Calculations on Sn$_{3}$Si$_{6}$C (Imm2) (+0.5% (001) biaxial strain) with r2SCAN meta-GGA (remark: doubtful: the k-mesh, or the interpolation on it, may be too coarse) yield a mean density of states in a window of roughly ±0.2 eV centred on E$_{F}$ of 0.127 states/eV per atom.

With DFT-LDA, we obtain for CsRbOsO4 (I-4) an electron effective mass of 2.53 m0.

With r2SCAN meta-GGA, we obtain for Sc$_{3}$Ni$_{2}$Ag (P4/mmm) (+2.4% (100) biaxial strain) a cell volume per atom of 17.4 Å3/atom.

Calculations on Nb$_{5}$WCo$_{4}$ (P4/mmm) (in the Nb$_{5}$WMo$_{4}$ lattice) with r2SCAN meta-GGA yield a net spin moment of 0.72 μB/atom.

With r2SCAN meta-GGA, we obtain for hexagonal beta-CuCNS an optical transition energy (median) of 5.503 eV.

With MACE-MPA-0 (machine-learned potential), we obtain for Nb$_{3}$Co$_{3}$Al$_{2}$ (R32) a formation energy of -0.17 eV atom⁻¹.

With DFT-LDA, we obtain for Ga$_{2}$Si$_{2}$O$_{7}$ (C2/m) a directional harmonic mean hole mass ⟨1/m$_{h}$*⟩⁻¹ of 1.549 m0.

Calculations on CuInSn$_{2}$O$_{6}$ (R3) (under uniaxial strain of +2% in the [11$\bar{2}$0] direction, other dimensions fixed) with r2SCAN meta-GGA (remark: doubtful: the average over energy may be far from the value at the Fermi level itself, and can even change the other way) yield a mean density of states in a window of roughly ±0.2 eV centred on E$_{F}$ of 0.698 states/eV per atom.

Calculations on PdCu2In2 (R-3m) with HSE06 hybrid DFT yield a theoretical VBM–CBM gap of 0.00 eV.

With r2SCAN meta-GGA, we obtain for ZrPd$_{6}$Ga (Amm2) (+1% (001) biaxial strain) a cell volume per atom of 15.5 Å3/atom.

With r2SCAN-L, we obtain for MgVRh2 (Fm-3m) a cell volume per atom of 14.2 Å3/atom.

Calculations on La$_{2}$Te$_{2}$HF (P$\bar{6}$m2) with rSCAN yield a formation energy of -2.28 eV atom⁻¹.